Simulation summary

When Mg3NiO4 (P4/mmm) is calculated with r2SCAN+U, the density is 4.38 g/cm3 and the ΔE vs. competing phases is 6 meV/atom.
We ran r2SCAN on Ba$_{3}$Ir$_{2}$O$_{9}$ (P6$_{3}$/mmc) and found that its density is 7.65 g/cm3 and its E$_{coh}$ is 5.19 eV per atom.
When Cu$_{2}$Zn$_{3}$(AsO$_{4}$)$_{3}$ (C2/c) is calculated with r2SCAN+U, the density is 5.14 g/cm3 and the ΔE vs. competing phases is 3 meV/atom.
When HfZrSi (Fmmm) is calculated with r2SCAN, the density is 8.70 g/cm3, the ΔE vs. competing phases is 3 meV/atom, the E$_{coh}$ is 6.38 eV per atom and the DOS at the Fermi level is 0.43 per eV per atom.
We ran r2SCAN on Ba$_{5}$Nb$_{3}$O$_{11}$ (P4/mmm) and found that its density is 6.43 g/cm3, its ΔE vs. competing phases is 8 meV/atom, its E$_{coh}$ is 6.24 eV per atom and its DOS at the Fermi level is 0.25 per eV per atom.
We ran r2SCAN on Hf$_{4}$TiSn$_{3}$O$_{16}$ (P2) and found that its density is 8.02 g/cm3, its ΔE vs. competing phases is 33 meV/atom and its E$_{coh}$ is 6.54 eV per atom.
We ran r2SCAN on CaTa$_{3}$ON$_{5}$ (P1) and found that its density is 9.12 g/cm3, its ΔE vs. competing phases is 59 meV/atom and its E$_{coh}$ is 6.88 eV per atom.
We ran r2SCAN on Zn2SnGeP4 (I-4) and found that its density is 4.36 g/cm3, its ΔE vs. competing phases is 7 meV/atom and its E$_{coh}$ is 3.23 eV per atom.
When ScTi$_{2}$B$_{6}$ (R$\bar{3}$m) is calculated with r2SCAN, the density is 4.22 g/cm3, the ΔE vs. competing phases is 13 meV/atom, the E$_{coh}$ is 6.63 eV per atom and the DOS at the Fermi level is 0.21 per eV per atom.
We ran r2SCAN on wurtzite CdSe (P63mc) and found that its density is 5.51 g/cm3, its ΔE vs. competing phases is -416 meV/atom and its E$_{coh}$ is 2.56 eV per atom. When CdSe (P63mc) is measured, the density is 5.66 g/cm³ and the cohesive energy is 484 kJ/mol (heats of formation).
We ran r2SCAN on SrRhSi$_{3}$ (I4mm) and found that its density is 5.04 g/cm3, its ΔE vs. competing phases is -1 meV/atom, its E$_{coh}$ is 4.87 eV per atom and its DOS at the Fermi level is 0.34 per eV per atom.
We ran r2SCAN on Er$_{2}$O$_{2}$S (P$\bar{3}$m1) and found that its density is 8.39 g/cm3 and its ΔE vs. competing phases is -108 meV/atom. In the lab, it shows a density of 8.16 g/cm³ (X-ray).
When LiBeN (P4/nmm) is calculated with r2SCAN+rVV10, the density is 2.33 g/cm3, the ΔE vs. competing phases is 30 meV/atom and the E$_{coh}$ is 4.43 eV per atom.
We ran r2SCAN on AgNbO$_{3}$ (R$\bar{3}$) and found that its density is 6.12 g/cm3, its ΔE vs. competing phases is 11 meV/atom and its E$_{coh}$ is 5.65 eV per atom. Measurements on AgNbO3 (phase not stated) find a density of 6.8 g/cm³ (theoretical (X-ray) density).
When Pt$_{3}$Hf$_{2}$SnS$_{12}$ (C2/m) is calculated with r2SCAN+rVV10, the density is 6.26 g/cm3 and the E$_{coh}$ is 4.88 eV per atom.
We ran r2SCAN+U on Ca2CuWO6 (P-1) and found that its density is 6.01 g/cm3 and its ΔE vs. competing phases is 33 meV/atom.
We ran r2SCAN+rVV10 on Pt$_{4}$SnS$_{6}$ (R$\bar{3}$m) and found that its density is 6.86 g/cm3, its ΔE vs. competing phases is 172 meV/atom, its E$_{coh}$ is 4.58 eV per atom and its DOS at the Fermi level is 0.12 per eV per atom.
We ran r2SCANh on Re$_{4}$Os$_{2}$Ir (Cmcm) and found that its density is 21.95 g/cm3 and its ΔE vs. competing phases is 12 meV/atom.
When DyInI$_{3}$Br (P2$_{1}$/c) is calculated with r2SCAN+rVV10, the density is 5.03 g/cm3.
We ran r2SCAN+rVV10 on Tl$_{4}$RaSe$_{7}$ (Pc) (nonmagnetic calculation) and found that its density is 7.02 g/cm3 and its E$_{coh}$ is 3.08 eV per atom.
We ran r2SCAN+D4 on BiAsO$_{3}$ (P2$_{1}$) and found that its density is 7.23 g/cm3 and its ΔE vs. competing phases is 17 meV/atom.
We ran r2SCAN on CaGa$_{2}$AlON$_{3}$ (P3m1) and found that its density is 4.65 g/cm3, its ΔE vs. competing phases is 71 meV/atom and its E$_{coh}$ is 5.03 eV per atom.
When TiHg$_{2}$ (P6/mmm) is calculated with r2SCAN+rVV10, the density is 12.56 g/cm3, the ΔE vs. competing phases is 134 meV/atom, the E$_{coh}$ is 2.09 eV per atom and the DOS at the Fermi level is 0.49 per eV per atom.
We ran r2SCAN on LiTaFe2Si2 (P-3m1) and found that its density is 7.36 g/cm3, its ΔE vs. competing phases is 167 meV/atom, its E$_{coh}$ is 4.93 eV per atom and its DOS at the Fermi level is 0.33 per eV per atom.
We ran r2SCAN on AgBiHfTiO$_{6}$ (R3) and found that its density is 8.33 g/cm3, its ΔE vs. competing phases is 72 meV/atom and its E$_{coh}$ is 5.75 eV per atom.
When MgGa(BO$_{3}$)(CO$_{3}$) (R3) is calculated with r2SCAN+rVV10, the density is 3.95 g/cm3, the ΔE vs. competing phases is 31 meV/atom and the E$_{coh}$ is 5.90 eV per atom.
We ran r2SCAN on Al$_{2}$MoN$_{4}$ (I$\bar{4}$2d) and found that its density is 4.13 g/cm3, its ΔE vs. competing phases is 175 meV/atom and its E$_{coh}$ is 5.51 eV per atom.
We ran r2SCAN on Fe$_{2}$CoPt (P4/mmm) and found that its density is 11.98 g/cm3, its ΔE vs. competing phases is 62 meV/atom, its E$_{coh}$ is 5.14 eV per atom and its DOS at the Fermi level is 0.46 per eV per atom.
When Ba$_{6}$CeO$_{8}$ (Fm$\bar{3}$m) is calculated with r2SCAN, the density is 5.57 g/cm3, the ΔE vs. competing phases is 21 meV/atom and the E$_{coh}$ is 5.56 eV per atom.
We ran r2SCAN+rVV10 on KMgBr$_{3}$ (R$\bar{3}$) and found that its density is 3.24 g/cm3, its ΔE vs. competing phases is 53 meV/atom and its E$_{coh}$ is 3.22 eV per atom.
We ran r2SCAN on Sc3CS2 (C2/m) and found that its density is 3.64 g/cm3, its ΔE vs. competing phases is -21 meV/atom, its E$_{coh}$ is 6.04 eV per atom and its DOS at the Fermi level is 0.31 per eV per atom.
We ran r2SCAN+rVV10 on Cd$_{3}$SeS$_{2}$ (P$\bar{3}$m1) and found that its density is 6.38 g/cm3 and its E$_{coh}$ is 2.85 eV per atom.